tetragonal YAg2Zn2 (I4/mmm), under biaxial strain of +1.2% in the (110) plane
functional: PET-OMat-S (machine-learned potential)
lowest optical phonon at the zone centre (negative if imaginary): 81.55 cm⁻¹